Calculated properties

| Compound | Symmetry | Case | Functional | Strain energy E_s [meV per atom] | Mean in-plane stress σ_∥ (positive = tensile) [GPa] |
|---|---|---|---|---|---|
| gamma-TiCu | P4/nmm | +2.25% biaxial strain in the (001) plane, other dimensions held | PET-OMAD-S (machine-learned potential) | 12.53 | 6.154 |
| monoclinic Ti3VC2N2 | Cm | -2.4% biaxial strain in the (001) plane | GFN1-xTB (tight binding) | 14.37 | -11.49 |